{"formula": "Ca-Pt compound CaPt5", "sg": "No. 191", "xc": "GGA-PBEsol", "D(E) averaged from about 0.2 eV below to about 0.2 eV above EF [states/eV per atom]": 0.577, "m.p. [K]": 1905}